Calculated properties

compound & symmetry & case & functional & remark & result \\
\hline
Sr2La2Mg2TaSbO12 & R3 & (0001) surface & DFT-r2SCAN & may be polar & γ_surf 1.43 J/m² \\
AcKN2H2 & R-3m, no. 166 & - & DFT-r2SCAN & - & magnetization M 0.00 Bohr magnetons per atom \\
LiCuSi2B12 & Cc & - & DFT-r2SCAN & - & heat of formation -0.10 eV atom⁻¹ \\
YPd5In & Cmmm & - & DFT-r2SCAN & - & magnetization M 0.00 Bohr magnetons per atom \\